Calculated properties

We ran PET-OMat-S (machine-learned potential) on Se2Te2Ti5 (space group C2/m, no. 12) and found that its energy of formation is -0.88 eV per atom.

When ordered Ta0.5Nb0.5P2 (space group Cm, no. 8) is calculated with DFT (PBEsol), the energy of formation is -0.78 eV per atom.

When ordered Al2Mg0.5Zn0.5O4 (space group F-43m, no. 216) is calculated with PBE+D3, the energy of formation is -2.91 eV per atom.

We ran PET-OMat-S (machine-learned potential) on AgCu2TiW (space group I4mm, no. 107) and found that its energy of formation is 0.22 eV per atom.

We ran DFT (r2SCAN) on SrMgHf2O6 (space group I-42m) (remark: doubtful: it includes the strain energy of another functional's geometry) and found that its energy of formation is -3.48 eV per atom.

When C6NbTa5 (space group P2/m, no. 10) is calculated with optB86b-vdW (remark: doubtful: it includes the strain energy of another functional's geometry), the energy of formation is -0.68 eV per atom.

When Br6CaCs2Zn (space group Fm-3m, no. 225) is calculated with PBE+D3, the energy of formation is -1.90 eV per atom.

We ran DFT (PBE) on B2Cu2O6Sr (space group I4/mcm, no. 140) (remark: not the ground state) and found that its energy of formation is -1.91 eV per atom.

When ordered Ta0.5Nb0.5Ti3Si4 (space group Fmmm, no. 69) is calculated with PET-OMat-S (machine-learned potential), the energy of formation is -0.47 eV per atom.

When ordered Sn0.375Si0.125Ge0.5 (space group P-43m, no. 215) is calculated with DFT-LDA, the energy of formation is 0.06 eV per atom.

When β-tin(IV) nitride (space group P63/m, no. 176) is calculated with PET-OMat-S+D3(BJ) (machine-learned potential), the energy of formation is 0.16 eV per atom.

When CdNa2Pb (space group F-43m, no. 216) is calculated with DFT (PBE), the energy of formation is -0.16 eV per atom.

We ran PBE+D3(BJ) on titanium oxybromide (space group Pmmn, no. 59) and found that its energy of formation is -2.25 eV per atom.

We ran LAK on ordered Sn0.5GeSi3.5C (space group Cm, no. 8) (remark: doubtful: it includes the strain energy of another functional's geometry) and found that its energy of formation is 0.36 eV per atom.

When ordered Ni2Zn0.5Cd0.5O4 (space group I-4, no. 82) is calculated with DFT (r2SCAN) (remark: doubtful: it includes the strain energy of another functional's geometry), the energy of formation is -1.19 eV per atom.

We ran PET-OMat-S (machine-learned potential) on CsMgBr3 (space group P63/mmc) and found that its energy of formation is -1.80 eV per atom.